At the r2SCAN meta-GGA level, tetragonal ScRuCu2 (space group P4/mmm, tetragonal) shows a Cu–Cu nearest-neighbor distance of 2.65 Å and a distance between the nearest scandium and ruthenium atoms of 2.65 Å.